Computed values

- Fe5Al4Si in P4/mmm: revTPSS energy of formation -0.4 eV per atom
- Ba6Pd3Au in P21/m: r2SCAN energy of formation -0.5 eV per atom
- Sc₂CuSi₂ in #127: r2SCAN energy of formation -0.7 eV per atom
- BaNi₂Cu₃ in #191: r2SCAN energy of formation 0.1 eV per atom
- T2-MgAl₂C₂: r2SCAN energy of formation -0.2 eV per atom
- Ag2CdSiSe3S in P1: r2SCAN energy of formation -0.5 eV per atom
- Sr₂NiZn in #160: r2SCAN+rVV10 energy of formation -0.1 eV per atom
- ZnSnSbP in #24: r2SCAN+rVV10 energy of formation -0.1 eV per atom
- BaICl in #62: r2SCAN+rVV10 energy of formation -2.5 eV per atom
- Tl in #194, no spin: r2SCAN energy of formation 0.0 eV per atom
- Fe15Pd in Pm-3m: r2SCAN energy of formation 0.0 eV per atom
- TaMnIr₂ in #123: r2SCAN energy of formation -0.6 eV per atom
- CaV₂O(PO₄)₂ in #62: r2SCAN+U energy of formation -2.8 eV per atom
- Zr2Ta3Ge4 in P21/c: r2SCAN energy of formation -0.7 eV per atom
- CuMn₅Te₈ in #216: r2SCAN+rVV10 energy of formation -0.4 eV per atom
- LiAu₇Al₂ in #139: r2SCAN energy of formation -0.3 eV per atom
- SnVO2 in C2/m: r2SCAN energy of formation -1.9 eV per atom
- ordered Mg₃.₇₅Hg₀.₂₅In in #123: r2SCAN energy of formation -0.1 eV per atom
- ZrWMo in #74: r2SCAN energy of formation -0.1 eV per atom
- fcc La, no spin: r2SCAN energy of formation 0.0 eV per atom
- KSb₂Se₄ in #2: r2SCAN energy of formation -0.6 eV per atom
- MnNiRhIn in F-43m: r2SCAN energy of formation -0.4 eV per atom
- Sc₄Ir₃ in #148: r2SCAN energy of formation -1.0 eV per atom
- Ca₂Co₂Cl in #194: r2SCAN energy of formation -0.8 eV per atom
- ordered ZnTe₀.₅Se₀.₅ in #160: r2SCAN+rVV10 energy of formation -0.7 eV per atom
- CaLaCoNbO₆ in #7: r2SCAN energy of formation -2.9 eV per atom
- MgHfO₃ in #161: HSE06 energy of formation -3.3 eV per atom
- Gd₂CoSn₄ in #38: r2SCAN energy of formation -0.5 eV per atom
- Ba₃SiI₂ in #70: r2SCAN energy of formation -1.3 eV per atom
- Cu₈Ag in #71: r2SCAN energy of formation 0.0 eV per atom
- Li₂RuO₃ in #11: r2SCAN energy of formation -1.7 eV per atom
- OsAl2 in I4/mmm: r2SCAN energy of formation -0.6 eV per atom